Simulation summary

* Ta(CH₃)₃Cl₂ adsorbate on Si-terminated TaSi₂(101̄2) bearing 6.5 I atoms nm⁻², supercell area of 1.53 nm²: rev-vdW-DF2 (remark: the surface itself rearranges; an adsorbed state may be short-lived; the search may have missed a lower arrangement of the layer) net Bader charge of the adsorbate -0.04 e, adsorption-induced work function change -0.07 eV, highest adsorbate normal-mode frequency (harmonic approximation) 3038 cm⁻¹
* baddeleyite-type hafnium oxide, complex of the oxygen vacancy and a tungsten-for-hafnium substitution (VO–WHf), 4-fold Hf-coordinated O site, mean distance 2.20 Å, total magnetic moment 2 μB for q = 0 and 3 μB for q = -1, metastable configuration for q = -1: HISS (remark: such values missed their lab check) E_opt (vertical), electron photoionization to the conduction band from charge -1 1.51 eV
* layered hexagonal GaN co-doped with 4.17 cat% Li and 4.17 cat% Ta, held flat, fully relaxed Ga₄₄Li₂Ta₂N₄₈ supercell, one special quasi-random structure: r2SCAN (remark: not checked against measurements) a-axis lattice constant 3.313 Å, unit-cell dimension along the c axis 4.738 Å
* tungsten disilicide (WSi₂) in I4/mmm, vacancy-mediated germanium diffusion, substituting for Si, as a complex with a vacant Si site: optB86b-vdW on r2SCAN geometries (remark: the same calculation in r2SCAN missed its lab check; may not be converged with the cell's size) extrinsic diffusion activation energy (fixed vacancy concentration) 0.54 eV
* reaction intermediate for cleavage of the Si–O bond in Si(OH)₃-OSiH₃ (SiO₂ cluster model) by H₃PO₄ in aqueous solution, no further explicit waters, etchant at 1 mol/L, associative path; at this point: adduct: ωB97M-V/SMD//B3LYP-D4 Si(central)–O(leaving) Wiberg index 0.31, charge of the central Si in Knizia's intrinsic atomic orbital scheme 1.90 e, intrinsic atomic orbital (IAO) charge of the departing oxygen -0.81 e
* amorphous Al₂O₃ (bare surface), etch step Cl2(g) → Cl (on 1 Al) + Cl (on 1 O), with the surface's Al-O formed (Cl2 breaking its Cl-Cl bond), cell area 1.11 nm²: r2SCAN+rVV10 (remark: one patch of a glass that a learned potential made) change in outward dipole moment per cell from the initial surface to the adsorbed products -0.10 e Å
* Al2O3 on GaN(0001), N atom (bonded to 1 N at 1.26 Å and 2 Ga at 2.02 to 2.08 Å; 1.6 Å from the defect's centre; 5.7 Å into the GaN from the interface at the N face (000-1) of GaN) at a Ga vacancy (charge +3; 4.2 Å into the GaN from the interface at the N face (000-1) of GaN) in a stack: r2SCAN ΔSCF on HSE06 geometries (remark: atoms' shifts narrowly missed their lab check; one small model of the interface; the glass has partly ordered; atoms move off their sites; not converged with the cell's size) N 1s binding energy shift referenced to the average in the interior of defect-free GaN 2.49 eV
* 4H-silicon carbide, complex of interstitial fluorine and a vanadium-for-silicon substitution, 4H polytype, charge -1, spin 1/2, on the hexagonal site of Si, about Cs symmetry, nucleus: V with 1 F at 1.89 Å and 4 C at 1.99 to 2.03 Å, part of the defect and with the most spin: HSE06 (remark: transition-metal guests' couplings missed their lab check; a mean over unlike nuclei or directions; the orbital term is left out, and may be large) principal ⁵¹V hyperfine coupling constant of smallest magnitude 19.2 MHz, middle ⁵¹V HFC tensor eigenvalue (sorted by absolute value) 23.2 MHz, ⁵¹V principal hyperfine parameter A_ii of greatest magnitude -253 MHz, core-polarization contribution to the isotropic ⁵¹V hyperfine coupling constant -260 MHz
* Ti(OiPr)4 adsorbed on bare TiN(111), ending in Ti, coverage 0.68 per nm², reacted: split into TiC12H27O4 (on Ti) and H (on Ti), 2 C-H bonds opened and 1 Ti-H bond formed: rev-vdW-DF2 (remark: the same calculation in r2SCAN+rVV10 missed its lab check; other products may be lower) energy of reactive adsorption from the gas phase, negative for exothermic adsorption -6.56 eV
* amorphous MgAl2O4, one H2 molecule, at one cell's lowest site, centred 2.45 Å from the nearest atom of the undisturbed glass, closest contact H to O 2.28 Å, at rest: r2SCAN+rVV10 (remark: a learned potential made the glass) molecular Bader charge -0.03 e, internuclear distance of the molecule's bond 0.750 Å, maximum displacement magnitude among the glass matrix atoms 0.12 Å, strain energy stored in the glass 0.03 eV
* c-silicon, complex of interstitial chromium and zinc at a substitutional site (Crᵢ–Zn_Si), charge -1, spin 5/2, about C3v symmetry, nucleus: Si with 4 Si at 2.32 to 2.41 Å and 1 Cr at 2.51 Å, 2.51 Å from the atom with the most spin, mean of 3 alike: r2SCAN on HSE06 geometries spin density integrated over the atom's Voronoi cell 0.105 electrons
* a-InGaZnO (In:Ga:Zn = 1:2:1), Ga atom (bonded to 5 O; 2.35 Å from the defect) at interstitial H (charge +1; as a hydroxyl; nearest metals Ga at 2.3 Å, Ga at 2.4 Å, In at 2.8 Å, Ga at 2.9 Å and In at 3.0 Å): r2SCAN (remark: not checked against measurements; a learned potential made the glass; includes a lasting rearrangement of the glass; without the cell's charged background, about 0.2 eV higher per unit of positive charge; with the core hole its sign may differ) initial-state Ga 1s binding energy relative to the average for gallium in the defect-free film 0.15 eV, initial-state chemical shift of the Ga 1s XPS binding energy from the same atom's defect-free value 0.22 eV